r²SCAN predicts that Na2SnZrSe4 in P2/m has a minimum optical phonon frequency ω_min at the Γ point (imaginary modes negative) of 56.77 cm⁻¹.
HSE03+SOC gives ZrAs in P63/mmc (starting prototype: NiAs) a calculated band gap of 0.00 eV.
mBEEF gives chalcopyrite BeSiN2 in I-42d (under biaxial strain of +1% in the (110) plane) a calculated band gap of 4.39 eV.
GGA-PBEsol predicts that Ru7Pt in Fmm2 has a DOS within ~0.2 eV of E_F of 0.853 states/eV per atom, a G_H of 190.6 GPa, a Young's modulus (Voigt–Reuss–Hill average) of 482.2 GPa, a Poisson's ratio from the Hill-averaged bulk and shear moduli of 0.265, a longitudinal sound speed in the polycrystalline material of 6.556 km s⁻¹ and a speed of sound (shear waves, polycrystal) of 3.707 km s⁻¹.
BEEF-vdW predicts that GaAl3 in C2/m has a DOS within ~0.2 eV of E_F of 0.406 states/eV per atom and an avg. Fermi velocity v_F of 12.36 10⁵ m/s.
GGA-PBEsol predicts that Fe5Ga in Cmmm (-1.6% biaxial strain in the (001) plane) has a DOS within ~0.2 eV of E_F of 0.841 states/eV per atom, a spin polarization around the Fermi energy of -6.06 %, a largest local spin magnetic moment μ_spin of 2.282 μB, an E_strained − E_unstrained of 2.620 meV atom⁻¹ and an average in-plane stress (σ_xx + σ_yy)/2 (tensile > 0) of -2.359 GPa.
r²SCAN gives CdZn7S4Se4 in P3m1 a ρ_calc of 4.828 g/cm³, a mean nearest-neighbour distance of 2.389 angstrom, an a-axis length of 3.937 angstrom, a unit-cell parameter c of 25.99 angstrom and a mean Cd-site bond distance (CN = 4) of 2.564 angstrom.
DFT-LDA gives HfZrCTe in P63mc a DOS within ~0.2 eV of E_F of 0.242 states/eV per atom.
HSE12s gives rhombohedral Bi in R-3m a minimum optical phonon frequency ω_min at the Γ point (imaginary modes negative) of 92.36 cm⁻¹.
DFT-LDA gives Ca4N2ClI in R-3m a V/N of 19.4 Å^3/atom.
GGA-PBEsol predicts that K2MgZnAu2Se4 in C222 has a speed of sound (shear waves, polycrystal) of 0.915 km s⁻¹ and a Θ_D (elastic) of 104.1 K.
optB88-vdW predicts that CdMgZnSSe2 in Cc (uniaxially strained by -1.5% along [010]) has a calculated band gap of 1.51 eV.
MACE-MPA-0 (machine-learned potential) gives Sc2In2AlN5 in R3m (remark: without LO-TO splitting) a top zone-centre optical mode of 599 cm⁻¹.
GGA-PBEsol predicts that CdZn3Hg2S5Se in Cm (under biaxial strain of +2.4% in the (001) plane) has a V/N of 23.1 Å^3/atom.
GGA-PBEsol gives wurtzite MgTe in P63mc (+1.5% shear strain between [11-20] and [1-100]) a minimum optical phonon frequency ω_min at the Γ point (imaginary modes negative) of 36.08 cm⁻¹, an average electronic part of the relative permittivity of 5.598 and a polarization-averaged long-wavelength refractive index of 2.366.
DFT-LDA predicts that alpha-CuGaO2 (remark: doubtful: it includes the strain energy of another functional's geometry) has a total energy with respect to the P63/mmc structure of -0.06 meV atom⁻¹.
GGA-PBEsol gives Fe9AlZn2 in P-3m1 a DOS within ~0.4 eV of E_F of 0.854 states/eV per atom, a spin polarization around the Fermi energy of -5.56 %, a G_H of 53.45 GPa, a Young's modulus (Voigt–Reuss–Hill average) of 143.5 GPa, an ω_max(Γ) of the simulation cell of 379.8 cm⁻¹ and a largest local spin magnetic moment μ_spin of 2.324 μB.
HSE predicts that In4AlSb3P2 in Cm (+0.5% biaxial strain in the (001) plane) has a calculated minimum direct band gap of 0.719 eV.
r2SCAN+rVV10 gives KRbCrH5 in Pmmm (remark: not the ground state) an E_form of -0.25 eV atom⁻¹.
TM gives Cs3TlF4 in R3m (under biaxial strain of +1% in the (0001) plane) an E_strained − E_unstrained of 0.239 meV atom⁻¹ and an average in-plane stress (σ_xx + σ_yy)/2 (tensile > 0) of 0.298 GPa.
N12 gives In4NP2Bi in Pmm2 a V/N of 25.1 Å^3/atom.
PET-OMat-S (machine-learned potential) predicts that Ba2Rh in Fm-3m has a V/N of 37.3 Å^3/atom.
GGA-PBEsol predicts that LiInTe2 in P-3m1 (uniaxially strained by -0.75% along [11-20]) has a V/N of 26.1 Å^3/atom.
GGA-PBEsol predicts that Li5AgCu4 in Cmmm (uniaxially strained by -2.25% along [100]) has a minimum optical phonon frequency ω_min at the Γ point (imaginary modes negative) of 57.01 cm⁻¹.
GGA-PBEsol gives Be2CdHgS4 in I-4 an E_form of -0.74 eV atom⁻¹.
MACE-MPA-0 (machine-learned potential) predicts that Ga7P2Bi4Sb in R3m has an E_form of -0.07 eV atom⁻¹.
GGA-PBEsol predicts that Li2BaSe2 in I4/mmm has a minimum optical phonon frequency ω_min at the Γ point (imaginary modes negative) of 70.50 cm⁻¹, an average electronic part of the relative permittivity of 5.910 and a polarization-averaged long-wavelength refractive index of 2.431.
DFT-LDA predicts that Zr3Ta3SiAs2 in P-62m has a DOS within ~0.2 eV of E_F of 1.123 states/eV per atom.
DFT-LDA gives As2O2Se in I4/mmm a minimum optical phonon frequency ω_min at the Γ point (imaginary modes negative) of -192.9 cm⁻¹.
HSE gives CaBi2O6 in P-31m a calculated band gap of 2.56 eV.
GGA-PBEsol gives Nb2Si in P-62m a DOS within ~0.2 eV of E_F of 0.911 states/eV per atom.
r2SCAN+D4 predicts that Ga3AlN3Sb in Cm (under biaxial strain of +1.2% in the (001) plane) has a DOS within ~0.2 eV of E_F of 0.019 states/eV per atom, an E_strained − E_unstrained of 2.206 meV atom⁻¹ and an average in-plane stress (σ_xx + σ_yy)/2 (tensile > 0) of 2.030 GPa.